Simulation summary

According to r2SCAN+rVV10, a (100)-cut slab of θ-Al₂O₃ (C2/m) with 6 cationic layers and vacuum on both sides (hkl for a 11.8 × 2.9 × 5.6 Å cell, 2×1 in-plane cell, +1 NH₃ per face per 33 Å²) (remark: not checked against measurements) has a mean metal–ligand bond length of surface NH₃ species attached to 1 metal centre of 2.08 Å, an avg. NH₃ Bader charge (at the surface, bound to 1 cation) of 0.02 e, a ⟨M–O⟩ bond length of 3-coordinated surface O atoms of 1.88 Å and a mean QTAIM charge of surface O with 3 nearest-neighbour cations of -1.67 e.